Calculated properties

- Cr3Si [Pm-3n], As substituting for Si, 12.5% As: TPSS average DOS within approximately ±0.4 eV of the Fermi level 0.696 states/eV per atom
- FeSi-type RuSi [P213], (001) surface, 16.6 Å film: PBEsol (remark: doubtful: it includes the strain energy of another functional's geometry) surface energy σ 2.4 J m⁻²
- CuCoSi4 [R-3m, No. 166], (11-20) surface, film 5.8 angstroms in thickness: PBE E_vac − E_F 4.8 eV
- SnNbS2Se2 [Cm, No. 8]: PW91 average DOS within approximately ±0.2 eV of the Fermi level 0.397 states/eV per atom
- Ti2GeSi3 [C2, No. 5], (1 0 0) surface, film 4.2 angstroms in thickness: PBEsol mean distance to the closest neighbouring atom 2.460 Å, geometric slab thickness excluding atomic radii 2.440 Å, separation of the closest pair of atoms 2.405 Å
- Sc6Ga2CN7 [R-3m], middle pair: PBEsol (remark: doubtful: it includes the strain energy of another functional's geometry) pair binding energy (negative = bound) -0.299 eV
- W2SiGe3 [Amm2, No. 38]: PET-MAD-S 1.6 (machine-learned potential) heat of formation 0.0 eV per atom
- ZnMg3O4 [Amm2, No. 38]: PW91 alloy formation enthalpy from the P42/mnm parent compounds ZnO and MgO -5.491 meV/atom
- GaFe2As [P21, No. 4]: PET-OMat-S (machine-learned potential) V/N 13 Å³/atom
- GaLuO3 [R3c, No. 161]: PBEsol V/N 11 Å³/atom
- WMoS4 [P-3m1], Bi substituting for Mo, 1 in 8: PBE+D3(BJ) substitutional energy 6.6 eV
- TaAsBr [R3m], sheet, 1 layer: PET-OMat-S (machine-learned potential) (remark: doubtful: it includes the strain energy of another functional's geometry) heat of formation -0.4 eV per atom
- hexagonal MoSi2, substitutional antimony on the silicon site, 1/18 substitution: r2SCAN lattice constant a 4.631 Å, unit cell dimension c 6.642 Å, average of the 10 shortest interatomic distances from the doping site 2.722 Å, change in average atomic volume 3.008 %
- Sn2Se3S, 2D form: PBE valence band maximum below the vacuum level 6.0 eV
- GaYSe3 [P3m1, No. 156]: LDA calculated band gap E_g 0.3 eV
- WMoSe3Te [P3m1], neutral Se-on-Te antisite, 24-atom cell, from the pure elements: LDA (remark: doubtful: it includes the strain energy of another functional's geometry) formation energy -0.8 eV
- Ge2SiC [P3m1], neutral Si-on-Ge antisite (next to 3 C and 1 Si), 36-atom cell: PBE mean outward relaxation of the nearest neighbours around the defect -0.097 Å, greatest distance moved by any host atom 0.106 Å
- CoFeB2 [Pmc21, No. 26], (0 1 0) surface, film 11.8 angstroms in thickness: PBEsol total magnetic moment per atom 0.4 μ_B/atom
- TiLaSi2 [Pmn21, No. 31], (1 0 0) surface, film 3.7 angstroms in thickness: PBEsol mean distance to the closest neighbouring atom 2.549 Å, geometric slab thickness excluding atomic radii 2.413 Å, separation of the closest pair of atoms 2.370 Å
- ε-TiO, (10-11) surface, film 4.7 angstroms in thickness: PBEsol E_vac − E_F 3.4 eV; vs experimental value: TiO (phase not stated): work function = 4.7 eV (photoemission spectroscopy)
- LiNaCl2 [R-3m, No. 166], (11-20) surface, film 9.4 angstroms in thickness: PBE+D3(BJ) (remark: doubtful: it includes the strain energy of another functional's geometry) surface energy σ 0.5 J m⁻²
- WMo3S6Se2 [Cm], neutral S vacancy (site 3 of 6), 24-atom cell, from the pure elements: MACE-MPA-0 (machine-learned potential) (remark: doubtful: it includes the strain energy of another functional's geometry) formation energy 2.3 eV
- Mo2NbTi [Imm2, No. 44], (0 1 0) surface, film 6.6 angstroms in thickness: PBE (remark: doubtful: it includes the strain energy of another functional's geometry) surface energy σ 2.5 J m⁻²
- CoPd [R-3m], (11-20) surface, 7.9 Å film: PBEsol mean distance to the closest neighbouring atom 2.477 Å, geometric slab thickness excluding atomic radii 6.735 Å, separation of the closest pair of atoms 2.356 Å
- SnPb2Mg3Se6 [C2/m], (010) surface, 12.4 Å film: PBE0@PBE electron affinity χ 3.0 eV
- FeB-type NiY, (0 1 0) surface, film 4.1 angstroms in thickness: PBE (remark: doubtful) E_vac − E_F 3.1 eV
- alpha-Pd3Nb, neutral niobium monovacancy, in the niobium-rich limit, using a cell of 36 atoms: PET-OMAD-S (machine-learned potential) formation energy 2.5 eV
- Pt6SiGe3 [C2/m, No. 12]: MACE-MPA-0 (machine-learned potential) S-wave velocity of the polycrystalline material 1.919 km s⁻¹, Debye temperature from elastic constants 255.1 K
- AlGaSb2 [P-4m2, No. 115], (1 0 0) surface, film 15.2 angstroms in thickness: PET-OMAD-S+D3(BJ) (machine-learned potential) surface energy σ 0.8 J m⁻²
- zincblende AlP [F-43m, No. 216], (1 1 0) surface, film 9.7 angstroms in thickness: PW91 valence band maximum below the vacuum level 5.6 eV
- alpha-quartz SiO2, (0001) surface, film 10.9 angstroms in thickness: MACE-MPA-0 (machine-learned potential) surface energy σ 2.2 J m⁻²; vs experimental value: SiO2 (quartz, P3121): mean surface energy = 0.78 J/m² (powder)
- NiPdGe2 [Pmc21, No. 26], (0 1 0) surface, film 18.0 angstroms in thickness: PBEsol E_vac − E_F 4.3 eV